Calculated properties

compound  symmetry  case  method  remark  result
ScAgGa  -  film, in (100) orientation,, ~9 Å thick ({11-20} of the parent hexagonal lattice)  AM05  -  mean density of states in a window of roughly ±0.2 eV centred on EF 0.727 states/eV per atom
Pd4Au3Sn  I4/mmm  -  rev-vdW-DF2  -  mean density of states in a window of roughly ±0.2 eV centred on EF 0.384 states/eV per atom
Y2InSn2  P4/mbm  (100) surface plane, 15.4-Å-thick slab  PBEsol  doubtful  mean density of states in a window of roughly ±0.2 eV centred on EF 0.462 states/eV per atom
NbCuAl  I4mm  (100) surface plane, 7.2-Å-thick slab  HISS  -  mean density of states in a window of roughly ±0.2 eV centred on EF 0.370 states/eV per atom
LaRhGe  -  film, in (11-20) orientation,, thickness: approx. 8 Å, indexing: ordered cell, substitution: Pb for outermost Ge  vdW-DF2  -  mean density of states in a window of roughly ±0.2 eV centred on EF 0.805 states/eV per atom
VCr4Al  -  film, in (101) orientation,, approximately 8 Å thick, with Fe on the outermost Cr sites  PBEsol  -  mean density of states in a window of roughly ±0.2 eV centred on EF 0.996 states/eV per atom; spin polarization near the Fermi level -1.07 %; maximum local spin moment 2.131 Bohr magnetons
La3BiSe2  P-3m1  (10-10) surface, 11.4 Å film  PBEsol  -  mean density of states in a window of roughly ±0.2 eV centred on EF 0.661 states/eV per atom
VPd7  I4/mmm  (100) surface plane, 3.9-Å-thick slab  PBEsol  -  mean density of states in a window of roughly ±0.2 eV centred on EF 0.805 states/eV per atom
MgRhSb  F-43m  (110) surface plane, 6.6-Å-thick slab  HSE06  -  mean density of states in a window of roughly ±0.2 eV centred on EF 0.398 states/eV per atom
PtTe5  P2/m  (100) surface plane, 15.3-Å-thick slab  r2SCAN+SOC  doubtful  mean density of states in a window of roughly ±0.2 eV centred on EF 0.434 states/eV per atom
Ti2In2N  R-3m  -  PBEsol  -  mean density of states in a window of roughly ±0.2 eV centred on EF 0.539 states/eV per atom; GH 56.59 GPa; E_VRH 145.5 GPa; elastic stiffness coefficient c11 184.6 GPa; elastic stiffness coefficient c12 39.09 GPa; elastic stiffness coefficient c13 92.88 GPa
Ag2Cu3  P4/nmm  (101) surface plane, 11.3-Å-thick slab  GAM  -  mean density of states in a window of roughly ±0.2 eV centred on EF 0.256 states/eV per atom
ZrAuGa  P-6m2  (11-20) surface plane, 8.7-Å-thick slab  LDA  -  mean density of states in a window of roughly ±0.2 eV centred on EF 0.871 states/eV per atom
D022 NbAl3  I4/mmm  (100) surface, 5.7 Å film  r²SCAN  -  mean density of states in a window of roughly ±0.2 eV centred on EF 0.570 states/eV per atom
Au3Ag8  C2/m  (100) surface plane, 8.7-Å-thick slab  PBEsol  doubtful  mean density of states in a window of roughly ±0.2 eV centred on EF 0.292 states/eV per atom
NbW2AlN4  P3m1  -  r²SCAN  -  mean density of states in a window of roughly ±0.2 eV centred on EF 0.381 states/eV per atom
YbCdSn  P-62m  -  mBEEF  -  mean density of states in a window of roughly ±0.2 eV centred on EF 0.140 states/eV per atom
TiPd2In  P63/mmc  -  HSE06  -  mean density of states in a window of roughly ±0.2 eV centred on EF 0.294 states/eV per atom
Y6Au5Sn  Cmmm  (010) surface, 7.6 Å film  r²SCAN  -  mean density of states in a window of roughly ±0.2 eV centred on EF 0.684 states/eV per atom
NbRuCo  -  (11-20) film, about 8 Å thick, with Ni for the outermost Co  HSE06  -  mean density of states in a window of roughly ±0.2 eV centred on EF 0.504 states/eV per atom
Hf2AgZn2  P4/mbm  (101) surface plane, 10.2-Å-thick slab  r²SCAN  -  mean density of states in a window of roughly ±0.2 eV centred on EF 0.730 states/eV per atom
WPd4  I4/m  (001) surface, 3.8 Å film  HSE06  -  mean density of states in a window of roughly ±0.2 eV centred on EF 0.694 states/eV per atom
Ti2BN  Cmcm  (001) surface, 6.0 Å film  HISS  -  mean density of states in a window of roughly ±0.2 eV centred on EF 0.299 states/eV per atom
Ru2Ir2CuAl3  R-3m  (10-10) surface plane, 4.9-Å-thick slab  LDA  -  mean density of states in a window of roughly ±0.2 eV centred on EF 1.293 states/eV per atom